DFT results

At the DFT (PBEsol) level, tetragonal SrBaRu2O6 in P4/mmm, No. 123 shows a lattice constant a of 3.947 Å, a length of lattice vector c of 7.887 Å, a density of 7.069 g/cm³, an average nearest-neighbour interatomic distance of 2.128 Å, a shortest Sr–neighbor distance in the first coordination shell of 2.742 Å and a first-shell Sr bond distance (max.) of 2.791 Å.
At the DFT (PBE) level, orthorhombic NbCr2Ru3B3 in Pmma, No. 51 shows a lattice constant a of 10.67 Å, a b-axis length of 2.961 Å and a length of lattice vector c of 6.306 Å.